First-principles data

1. monoclinic HfO2 [P21/c, monoclinic], iridium in an interstitial position (Ir_i), M_tot = 1 μ_B at q = +2, M_tot = 0 μ_B at q = +1: DD-r2SCAN (remark: such values missed their lab check) lattice relaxation energy in charge state +2, starting from the relaxed structure of charge state +1 0.94 eV, Huang–Rhys S of the final charge state +2 after a vertical transition at the geometry of charge state +1 26, effective vibrational energy ħΩ of the charge +2 state along the +2/+1 configuration coordinate 29 meV, lattice relaxation energy in charge state +1, starting from the relaxed structure of charge state +2 1.01 eV, Huang–Rhys S of the final charge state +1 after a vertical transition at the geometry of charge state +2 27, effective vibrational energy ħΩ of the charge +1 state along the +2/+1 configuration coordinate 31 meV
2. low quartz (SiO2), arsenic-hydrogen pair (As_Si–H_i), net spin moment: 1 μB for charge -1, 0 μB for charge -2, metastable defect configuration for charge -1: DFT (r2SCAN) (remark: one charge is never the lowest (negative U); the pair isn't bound at some charges; such values missed their lab check) lattice relaxation energy in charge state -1, starting from the relaxed structure of charge state -2 1.74 eV, Huang–Rhys S of the final charge state -1 after a vertical transition at the geometry of charge state -2 48, effective vibrational energy ħΩ of the charge -1 state along the -1/-2 configuration coordinate 31 meV, lattice relaxation energy in charge state -2, starting from the relaxed structure of charge state -1 1.80 eV, Huang–Rhys S of the final charge state -2 after a vertical transition at the geometry of charge state -1 66, effective vibrational energy ħΩ of the charge -2 state along the -1/-2 configuration coordinate 23 meV